Computed values

Sc2ZrAs2 (scandium zirconium arsenide) (P4/mbm, #127) | r2SCAN | wavelength of the dip in reflectivity: 460 nm | reflectance at the local minimum of the reflection spectrum: 39 %
intermetallic Y4CuZn3 (P4/mmm, #123) | r2SCAN | wavelength of the dip in reflectivity: 400 nm | reflectance at the local minimum of the reflection spectrum: 44 %
Y4CTe2S (P2/m, #10) | r2SCAN | wavelength of the dip in reflectivity: 460 nm | reflectance at the local minimum of the reflection spectrum: 26 %
CoGaSn (F-43m) | r2SCAN | wavelength of the dip in reflectivity: 630 nm | reflectance at the local minimum of the reflection spectrum: 45 %
PtAsS (P213, #198) | r2SCAN | wavelength of the dip in reflectivity: 660 nm | reflectance at the local minimum of the reflection spectrum: 29 %
CaNpP2 (calcium neptunium phosphide) (R-3m, #166) | r2SCAN | wavelength of the dip in reflectivity: 580 nm | reflectance at the local minimum of the reflection spectrum: 34 %
Hf2Rh (I4/mmm) | r2SCAN | wavelength of the dip in reflectivity: 420 nm | reflectance at the local minimum of the reflection spectrum: 47 %
intermetallic Sr3Cu2In9 (Immm, #71) | r2SCAN | wavelength of the dip in reflectivity: 620 nm | reflectance at the local minimum of the reflection spectrum: 61 %